Simulation summary

Within hybrid DFT (HSE06), CdBe4S3Te2 (Imm2) is found to have a calculated smallest direct gap of 2.147 eV. Within rVV10, VW<sub>2</sub>Se<sub>4</sub>Te<sub>2</sub> (P3m1, no. 156) (on the lattice of TaW2Se4Te2) is found to have a density of states within about 0.2 eV of the Fermi level of 0.219 states/eV per atom, a spin polarisation near the Fermi level of -16.72 % and a largest spin moment on one atom of 0.866 μB. Pb<sub>2</sub>Y<sub>2</sub>ZnW<sub>2</sub>O<sub>12</sub> (R-3, no. 148) (+0.5% biaxial strain in the (0001) plane) was studied in DFT (r2SCAN), where its strain normal to the (0001) plane equals -0.447 %. Ta<sub>4</sub>CoCu<sub>3</sub>Al<sub>4</sub> (Amm2, no. 38) (at 5 GPa) was studied in DFT (r2SCAN), where its longest distance from Co to its first shell of neighbours equals 2.876 Å and its change in volume equals -2.488 %. Within r2SCAN+rVV10, CdB<sub>2</sub>O<sub>3</sub>F<sub>2</sub> (P31m, no. 157) is found to have a formation energy of -2.5 eV per atom. Within PET-MAD-S 1.6 (machine-learned potential), rocksalt indium monoselenide (Fm-3m, no. 225) (at 1.5 GPa) is found to have a shear modulus (Hill average) of 22.81 GPa, a Young's modulus (Hill average) of 60.59 GPa, an elastic constant C11 of 101.2 GPa, an elastic constant C12 of 37.55 GPa, an elastic constant C44 of 18.21 GPa and a Poisson's ratio (Hill average) of 0.328. Within DFT-PBEsol, Pu2O2S (P-3m1) (+2.4% uniaxial strain along [0001]) is found to have a lattice constant a of 3.787 Å, a lattice constant c of 6.699 Å, a density of 11.02 g/cm³, a mean distance to the nearest neighbour of 2.398 Å, a shortest distance from S to its first shell of neighbours of 2.859 Å and a longest distance from S to its first shell of neighbours of 2.859 Å. In experiments on Pu2O2S (A-type rare earth oxide, P-3m1), a = 3.927, c = 6.768 Å. In experiments on unstrained Pu2O2S (P-3m1), the density is 9.95 g/cm³ (X-ray). Ba<sub>2</sub>NiPtRu<sub>2</sub>Ge<sub>4</sub> (P-4m2, no. 115) (+2.25% biaxial strain in the (001) plane) was studied in DFT (r2SCAN), where its volume equals 21 Å³ per atom. C<sub>15</sub>H<sub>7</sub>Cl<sub>2</sub>N<sub>4</sub>O<sub>2</sub> (P2<sub>1</sub>/c, no. 14) (at 2 GPa) was studied in DFT (LDA), where its hole mass (harmonic mean over directions) equals 0.862 m_e. ZrNi8 (I4/mmm) was studied in DFT (r2SCAN), where its volume equals 12 Å³ per atom. Within PBE0, CoPS (cobalt phosphosulfide) (Pmn2<sub>1</sub>, no. 31) is found to have a calculated band gap of 1.8 eV. When CoPS (pyrite-type derivative, tetragonal) is measured, the band gap is 0.4 eV (298 K). Ca<sub>3</sub>Co<sub>2</sub>O<sub>6</sub> (R-3c, no. 167) was studied in PBE+U, where its formation energy equals -2.4 eV per atom. RbCaRhF<sub>6</sub> (F-43m, no. 216) was studied in PET-MAD-S 1.6 (machine-learned potential), where its volume equals 14 Å³ per atom. Within N12-SX, InTlF<sub>6</sub> (R-3, no. 148) (remark: doubtful) is found to have a hole mass (harmonic mean over directions) of 1.242 m_e. RuPt<sub>2</sub>AgAl<sub>4</sub> (R-3m, no. 166) was studied in MACE-MPA-0 (machine-learned potential), where its formation energy equals -0.7 eV per atom. W<sub>2</sub>Re<sub>2</sub>S<sub>5</sub>Te<sub>3</sub> (P3m1, no. 156) (-1% biaxial strain in the (0001) plane) was studied in WC, where its density of states within about 0.4 eV of the Fermi level equals 0.333 states/eV per atom.